Computed values

diamond cubic Si, substitutional S dopant, in its lowest form at each charge | HSE | formation energy change ΔE$_{form}$ at the VBM for defect charge +1 and a -1.5% hydrostatic change in cell volume: -4 meV | formation energy change ΔE$_{form}$ at the VBM for defect charge +1 and a +1.5% hydrostatic change in cell volume: 0 meV | formation energy at -2% (001) biaxial strain relative to the unstrained crystal, charge state +1, Fermi level at the valence band maximum: 54 meV | formation energy at +2% (001) biaxial strain relative to the unstrained crystal, charge state +1, Fermi level at the valence band maximum: 137 meV | formation energy change ΔE$_{form}$ at the VBM for defect charge +1 (uniaxial stress ∥ [110], -1% strain): 64 meV | formation energy change ΔE$_{form}$ at the VBM for defect charge +1 (uniaxial stress ∥ [110], +1% strain): 28 meV
rutile SnO2 [P42/mnm], In on Sn's site next to interstitial H, in its lowest form at each charge | HSE (remark: the supercell may bias an open shell's anisotropy; not checked against measurements) | formation energy change ΔE$_{form}$ at the VBM for defect charge +1 and a -1.5% hydrostatic change in cell volume: 141 meV | formation energy change ΔE$_{form}$ at the VBM for defect charge +1 and a +1.5% hydrostatic change in cell volume: -140 meV | formation energy at -2% (001) biaxial strain relative to the unstrained crystal, charge state +1, Fermi level at the valence band maximum: 223 meV | formation energy at +2% (001) biaxial strain relative to the unstrained crystal, charge state +1, Fermi level at the valence band maximum: -231 meV | change in defect formation energy at -1% strain under uniaxial stress along [100] for charge state +1, most favorable orientation, Fermi level at the VBM: -6 meV | change in defect formation energy at +1% strain under uniaxial stress along [100] for charge state +1, most favorable orientation, Fermi level at the VBM: -52 meV
zinc-blende GaP [F-43m], O on P's site next to interstitial H, in its lowest form at each charge | HSE (remark: not checked against measurements) | formation energy change ΔE$_{form}$ at the VBM for defect charge +2 and a -1.5% hydrostatic change in cell volume: 80 meV | formation energy change ΔE$_{form}$ at the VBM for defect charge +2 and a +1.5% hydrostatic change in cell volume: -82 meV | formation energy shift for q = +2 at E$_{F}$ = E$_{V}$ under -2% in-plane biaxial strain on (001), energetically preferred orientation: 149 meV | formation energy shift for q = +2 at E$_{F}$ = E$_{V}$ under +2% in-plane biaxial strain on (001), energetically preferred orientation: 72 meV | change in defect formation energy at -1% strain under uniaxial stress along [110] for charge state +2, most favorable orientation, Fermi level at the VBM: 90 meV | change in defect formation energy at +1% strain under uniaxial stress along [110] for charge state +2, most favorable orientation, Fermi level at the VBM: 19 meV
ferroelectric orthorhombic HfO$_{2}$, N-on-O substitution, in its lowest form at each charge | HSE (remark: the supercell may bias an open shell's anisotropy; not checked against measurements) | change in defect formation energy at -1.5% volumetric strain under hydrostatic deformation, charge state 0: 40 meV | change in defect formation energy at +1.5% volumetric strain under hydrostatic deformation, charge state 0: -38 meV | formation energy at -2% (001) biaxial strain relative to the unstrained crystal, q = 0: 44 meV | formation energy at +2% (001) biaxial strain relative to the unstrained crystal, q = 0: -40 meV | ΔE^f (q = 0, σ ∥ [100], ε = -1%): 2 meV | ΔE^f (q = 0, σ ∥ [100], ε = +1%): -2 meV
c-In$_{2}$O$_{3}$, Ru-on-In substitution, in its lowest form at each charge | HSE (remark: the supercell may bias an open shell's anisotropy; not checked against measurements) | formation energy change ΔE$_{form}$ at the VBM for defect charge +1 and a -1.5% hydrostatic change in cell volume: -98 meV | formation energy change ΔE$_{form}$ at the VBM for defect charge +1 and a +1.5% hydrostatic change in cell volume: 94 meV | formation energy shift for q = +1 at E$_{F}$ = E$_{V}$ under -2% in-plane biaxial strain on (001), energetically preferred orientation: -122 meV | formation energy shift for q = +1 at E$_{F}$ = E$_{V}$ under +2% in-plane biaxial strain on (001), energetically preferred orientation: 123 meV | change in defect formation energy at -1% strain under uniaxial stress along [110] for charge state +1, most favorable orientation, Fermi level at the VBM: -31 meV | change in defect formation energy at +1% strain under uniaxial stress along [110] for charge state +1, most favorable orientation, Fermi level at the VBM: 18 meV
hexagonal GaN, Ga vacancy, in its lowest form at each charge | HSE (remark: the spin is unsure; not checked against measurements) | change in defect formation energy at -1.5% volumetric strain under hydrostatic deformation, charge state 0: 50 meV | change in defect formation energy at +1.5% volumetric strain under hydrostatic deformation, charge state 0: -65 meV | formation energy at -2% (001) biaxial strain relative to the unstrained crystal, q = 0: 42 meV | formation energy at +2% (001) biaxial strain relative to the unstrained crystal, q = 0: -179 meV | formation enthalpy change of the defect in charge state 0 with uniaxial loading along [100] to -1% strain, preferred orientation: 13 meV | formation enthalpy change of the defect in charge state 0 with uniaxial loading along [100] to +1% strain, preferred orientation: -26 meV
β-NiAl, Mo-on-Ni substitution | GGA-PBEsol (remark: not checked against measurements) | ΔE$_{f}$ at a hydrostatic volume change ΔV/V$_{0}$ = -1.5%: 130 meV | ΔE$_{f}$ at a hydrostatic volume change ΔV/V$_{0}$ = +1.5%: -124 meV | formation energy shift under -2% in-plane biaxial strain on (001): 84 meV | formation energy shift under +2% in-plane biaxial strain on (001): -154 meV | ΔE^f (σ ∥ [100], ε = -1%): 14 meV | ΔE^f (σ ∥ [100], ε = +1%): -21 meV
zinc-blende ZnS [No. 216], complex formed by H at an interstitial site and H at an interstitial site, in its lowest form at each charge | HSE (remark: the pair may not be bound; not checked against measurements) | formation energy change ΔE$_{form}$ at the VBM for defect charge +2 and a -1.5% hydrostatic change in cell volume: 209 meV | formation energy change ΔE$_{form}$ at the VBM for defect charge +2 and a +1.5% hydrostatic change in cell volume: -207 meV | formation energy shift for q = +2 at E$_{F}$ = E$_{V}$ under -2% in-plane biaxial strain on (001), energetically preferred orientation: 301 meV | formation energy shift for q = +2 at E$_{F}$ = E$_{V}$ under +2% in-plane biaxial strain on (001), energetically preferred orientation: -71 meV | change in defect formation energy at -1% strain under uniaxial stress along [110] for charge state +2, most favorable orientation, Fermi level at the VBM: 129 meV | change in defect formation energy at +1% strain under uniaxial stress along [110] for charge state +2, most favorable orientation, Fermi level at the VBM: -27 meV
β-Ga2O3 [C2/m], Mg on Ga's site, in its lowest form at each charge | HSE (remark: not checked against measurements) | formation energy change ΔE$_{form}$ at the VBM for defect charge -1 and a -1.5% hydrostatic change in cell volume: 52 meV | formation energy change ΔE$_{form}$ at the VBM for defect charge -1 and a +1.5% hydrostatic change in cell volume: -55 meV | formation energy at -2% (001) biaxial strain relative to the unstrained crystal, charge state -1, Fermi level at the valence band maximum: 92 meV | formation energy at +2% (001) biaxial strain relative to the unstrained crystal, charge state -1, Fermi level at the valence band maximum: -219 meV | formation energy change ΔE$_{form}$ at the VBM for defect charge -1 (uniaxial stress ∥ [100], -1% strain): 14 meV | formation energy change ΔE$_{form}$ at the VBM for defect charge -1 (uniaxial stress ∥ [100], +1% strain): -17 meV
wurtzite AlN [No. 186], Re-on-Al substitution, in its lowest form at each charge | HSE (remark: not checked against measurements) | change in defect formation energy at -1.5% volumetric strain under hydrostatic deformation, charge state 0: 81 meV | change in defect formation energy at +1.5% volumetric strain under hydrostatic deformation, charge state 0: -78 meV | formation energy at -2% (001) biaxial strain relative to the unstrained crystal, q = 0: 339 meV | formation energy at +2% (001) biaxial strain relative to the unstrained crystal, q = 0: -310 meV | formation enthalpy change of the defect in charge state 0 with uniaxial loading along [100] to -1% strain, preferred orientation: 57 meV | formation enthalpy change of the defect in charge state 0 with uniaxial loading along [100] to +1% strain, preferred orientation: -59 meV
ordered Hf$_{0.5}$Zr$_{0.5}$O$_{2}$ [No. 7], complex formed by a W-on-Hf substitution and H at an interstitial site, an ordered alloy, in its lowest form at each charge | HSE (remark: the supercell may bias an open shell's anisotropy; not checked against measurements) | formation energy change ΔE$_{form}$ at the VBM for defect charge -1 and a -1.5% hydrostatic change in cell volume: 60 meV | formation energy change ΔE$_{form}$ at the VBM for defect charge -1 and a +1.5% hydrostatic change in cell volume: -60 meV | formation energy at -2% (001) biaxial strain relative to the unstrained crystal, charge state -1, Fermi level at the valence band maximum: -82 meV | formation energy at +2% (001) biaxial strain relative to the unstrained crystal, charge state -1, Fermi level at the valence band maximum: -14 meV | formation energy change ΔE$_{form}$ at the VBM for defect charge -1 (uniaxial stress ∥ [100], -1% strain): -41 meV | formation energy change ΔE$_{form}$ at the VBM for defect charge -1 (uniaxial stress ∥ [100], +1% strain): 32 meV
theta-TaN [No. 187], F-on-N substitution | GGA-PBEsol (remark: not checked against measurements) | ΔE$_{f}$ at a hydrostatic volume change ΔV/V$_{0}$ = -1.5%: 104 meV | ΔE$_{f}$ at a hydrostatic volume change ΔV/V$_{0}$ = +1.5%: -110 meV | formation energy shift under -2% in-plane biaxial strain on (001): 48 meV | formation energy shift under +2% in-plane biaxial strain on (001): -138 meV | ΔE^f (σ ∥ [100], ε = -1%): 18 meV | ΔE^f (σ ∥ [100], ε = +1%): -13 meV